Calculated properties

Compound; Symmetry; Method; Remark; Enthalpy of mixing ΔH_mix from the R3̄ end members SnPS₃ and SnAsS₃ [meV per atom]
Sn₂AsPS₆; R3; optB88-vdW; doubtful: the cell and its end members may not have kept one structure; -0.222